DFT results

With transition-state theory on r2SCAN+rVV10, we obtain for H2 adsorbed on methylated amorphous SiO2 (a model of SiOCH), with 2.8 Si-CH3 and 1.4 OH per nm², carrying the product of O-H* + RuCpEt(CO)2 → O-RuEt(CO)2* + CpH (surface cell area 1.45 nm², p = 10 Pa) (remark: not checked against measurements; one patch of a glass that a learned potential made; the adsorbed molecule has a nearly broken bond; the slab may have a lower form) a log10 θ_mol,eq (fractional, non-reactive) at 250 °C of -10.3.